DFT results

Q: What does HSE06-D3(BJ)//r2SCAN+rVV10 give for the reaction MoCl5 → MoCl4* + Cl* at a full inhibitor layer of aniline (bound by aniline + OH* → C6H6N* + H2O; 4.5 per nm²) on amorphous Al2O3 with 7.2 OH per nm² (1.11 nm² cell) (remark: not checked against measurements; a structure isn't fully relaxed; from a constrained structure, not a true saddle; one patch of a glass that a learned potential made; the slab has a lower form)?
A: The TS energy relative to separated reactants is 2.60 eV and the inhibitor-induced shift in transition-state energy (inhibited minus uninhibited surface, each at its best site) is 4.56 eV.